First-principles data

Q: What does r²SCAN give for hexagonal YRu<sub>3</sub>B<sub>2</sub> [P6/mmm, hexagonal]?
A: The modulus of rigidity (G) is 112 GPa and the Young's modulus is 290 GPa.

Task: estimate the PBEsol result for ZrCu5 [F-43m].
Answer: modulus of rigidity (G) 67 GPa and Young's modulus 177 GPa

Task: estimate the r2SCAN+rVV10 result for Sr2MgAs2 [Ibam].
Answer: modulus of rigidity (G) 23 GPa and Young's modulus 60 GPa

Q: What does r2SCAN+rVV10 give for hexagonal Ba<sub>3</sub>As<sub>2</sub>P [P-62m, hexagonal]?
A: The modulus of rigidity (G) is 19 GPa and the Young's modulus is 49 GPa.

Q: What does r²SCAN give for rhombohedral ZnInGaO<sub>4</sub> [R3m, rhombohedral]?
A: The modulus of rigidity (G) is 64 GPa and the Young's modulus is 171 GPa.

Q: What does r2SCAN+U give for Y2CrSbO7 [Imma]?
A: The modulus of rigidity (G) is 112 GPa and the Young's modulus is 281 GPa.

Q: What does r²SCAN give for clinopyroxene Ge2NaO6Sc?
A: The modulus of rigidity (G) is 49 GPa and the Young's modulus is 122 GPa.

Task: estimate the r2SCAN+D4 result for monoclinic SiSeS [P2<sub>1</sub>/c, monoclinic].
Answer: modulus of rigidity (G) 9 GPa and Young's modulus 22 GPa

Task: estimate the r²SCAN result for orthorhombic Ca<sub>2</sub>AlF<sub>7</sub> [Pnma, orthorhombic].
Answer: modulus of rigidity (G) 21 GPa and Young's modulus 58 GPa

Task: estimate the r²SCAN result for MAX-phase V<sub>2</sub>GeC.
Answer: modulus of rigidity (G) 108 GPa and Young's modulus 273 GPa

Q: What does r²SCAN give for Fe2SnS4 [Pnma]?
A: The modulus of rigidity (G) is 26 GPa and the Young's modulus is 69 GPa.

Task: estimate the r²SCAN result for tetragonal AgGa<sub>5</sub>S<sub>8</sub> [P-42m, tetragonal].
Answer: modulus of rigidity (G) 23 GPa and Young's modulus 59 GPa